Simulation summary

With AM05, we obtain for HfTi$_3$Ta$_4$Ge$_4$ (I4mm) (remark: doubtful: it includes the strain energy of another functional's geometry) an energy of mixing from HfTaGe and TiTaGe in the P4/nmm structure of 8.749 meV/atom.